Calculated properties

According to LAK, aluminium tetraoxycarbide (Al₄CO₄) in Cmc2₁, No. 36 (ε_biax = +2% in the (001) plane) (remark: doubtful) has a directionally averaged hole effective mass (harmonic mean) of 2.237 mₑ.
According to DFT (r2SCAN), Rh4BiP3S4 in P1 (P1 order with 42% unlike pairs) has a directionally averaged hole effective mass (harmonic mean) of 0.498 mₑ and an energy relative to the R3 ordering of -8.453 meV atom⁻¹.
At the PBEsol+D3(BJ) level, CFN in Pmmn, No. 59 shows a directionally averaged hole effective mass (harmonic mean) of 2.743 mₑ.
At the rSCAN level, BaMg₂P₂O₈ in P-3, No. 147 (ε_biax = -3% in the (0001) plane) (remark: doubtful) shows a directionally averaged hole effective mass (harmonic mean) of 8.390 mₑ.
At the optB88-vdW level, carbon disulphide (CS₂) in Pbcn, No. 60 (at 0.5 GPa) shows a directionally averaged hole effective mass (harmonic mean) of 0.963 mₑ.
At the optB88-vdW level, AuPbSeF in P4/nmm, No. 129 (same cell size and shape as AgPbSeF) shows a directionally averaged hole effective mass (harmonic mean) of 0.418 mₑ.
According to DFT (r2SCAN), In₂GaAlO₆ in Cm, No. 8 (+1% (010) biaxial strain, out-of-plane dimension fixed) (remark: doubtful) has a directionally averaged hole effective mass (harmonic mean) of 3.512 mₑ.
According to DFT (r2SCAN), Cd₃MgS₂Te₂ in R3m, No. 160 has a directionally averaged hole effective mass (harmonic mean) of 0.320 mₑ, a Voigt–Reuss–Hill shear modulus of 15.36 GPa, a VRH-averaged elastic modulus E of 41.56 GPa, a c11 of 71.93 GPa and a c12 of 35.21 GPa.